Calculations on cubic Zr4Rh12P [Im-3m] with DFT (r2SCAN) yield a formation energy of -0.82 eV per atom. With DFT (r2SCAN), we obtain for Pt4Ag [Immm] a formation energy of 0.02 eV per atom. Calculations on orthorhombic CsSnPO4 [Pnma] with DFT (r2SCAN) yield a formation energy of -2.17 eV per atom. Calculations on Li2O2 [P42/mnm] with DFT (r2SCAN) yield a formation energy of -1.48 eV per atom. In the lab, Li2O2 (P63/mmc) shows a formation enthalpy of -151.9 kcal/mol (298 K).